Calculated properties

Co8Pt3 (#12) by r2SCAN -> Co 3d electron count per atom (filled states) 7.7, Co 3d-band center vs. E_F (occupied states) -2.77 eV, Pt 5d electron count per atom (filled states) 9.0, Pt 5d-band center vs. E_F (occupied states) -4.09 eV